monoclinic Hg4MgSe4Te2Zn (Cm) by PET-MAD-S 1.6 (machine-learned potential) → volume 29.8 Å3/atom
trigonal Hf2S (P-3m1) by PET-OMat-S (machine-learned potential) → max. Γ phonon freq. (computed cell) 355.8 1/cm
Ca2Y2AgAuTe6 (Amm2), -1% biaxial strain in the (001) plane by hybrid DFT (HSE06) → calculated smallest direct gap 1.422 eV
SrAl4O7 (C2/c), -1% biaxial strain in the (001) plane by DFT-PBEsol → static εr 7.9
cubic NbO4Y (F-43m) by PBEsol+D3(BJ)-ATM → static εr 4.1
orthorhombic ordered In0.8Ga0.2P0.8Sb0.2 (Imm2), at 4.5 gigapascals by GFN1-xTB (tight binding) → lowest zone-center optical phonon frequency (negative if imaginary) -42.06 1/cm
trigonal AsB4N2P (P3m1), +0.75% [11-20]/[0001] shear strain by hybrid DFT (HSE06) → lowest zone-center optical phonon frequency (negative if imaginary) 135.8 1/cm
hexagonal CLa2Se (P6_3/mmc) by mBEEF → volume 24.8 Å3/atom
Mg3ZnO4 (P-6m2), +1.5% biaxial strain in the (0001) plane by LAK → volume 11.4 Å3/atom
orthorhombic AlLaSe2 (Pmn2_1) by DFT (r2SCAN) → heat of formation -1.52 eV atom⁻¹
tetragonal In2N4ScY (I-4m2), biaxial ε∥ = +1.5%, (001) plane by SevenNet-l3i5 (machine-learned potential) → volume 13.5 Å3/atom
Mg6SO3Se2 (P1) by SevenNet-l3i5 (machine-learned potential) → heat of formation -1.81 eV atom⁻¹
orthorhombic ordered AlP0.5As0.5 (Pmc2_1), +1.5% uniaxial deformation along [100] by DSH → calculated smallest direct gap 2.422 eV
tetragonal Cu2Zr3 (I4/mmm), at 4 gigapascals by SOGGA11 → volume 18.4 Å3/atom
triclinic NbS8SnTaTi (P-1) by r²SCAN+D3(BJ) (remark: doubtful: the cell and its end members may not have kept one structure) → mixing enthalpy with respect to P-1 Nb2TiSnS8 and P-1 Ta2TiSnS8 -1.698 meV per atom
hexagonal Fe3Zn (P-6m2) by DFT (r2SCAN) → lowest zone-center optical phonon frequency (negative if imaginary) 104.5 1/cm
tetragonal CoInPt2 (P4/mmm), in the Pt2AuIn lattice by DFT-PBEsol → magnetization M 0.49 μB/atom
wurtzite BP, -3.6% uniaxial deformation along [0001] by hybrid DFT (HSE06) → calculated band gap 1.75 eV [observed: unstrained BP (F-43m): band gap 2.1 eV (indirect)]
LiSi2P3 (Imm2) by DFT (r2SCAN) → max. Γ phonon freq. (computed cell) 526.3 1/cm
cubic CuGeIn (F-43m) by optB88-vdW → heat of formation 0.27 eV atom⁻¹
tetragonal BiNbTiV (I4/mmm), biaxial ε∥ = +1%, (100) plane by HISS → DOS within ~0.2 eV of EF 0.344 states/eV per atom, energy relative to the unstrained structure 3.126 meV per atom, half-trace of the in-plane stress tensor (compression negative) 2.690 GPa
cubic HgPd7 (Fm-3m) by HISS+SOC → volume 15.5 Å3/atom
trigonal AlGaNSb (P3m1) by DFT (r2SCAN) → lowest zone-center optical phonon frequency (negative if imaginary) -37.33 1/cm
rhombohedral ordered Cs0.5K0.5Br0.5I0.5 (R3m) by DFT-PBEsol → Debye temperature from elastic constants 120.2 K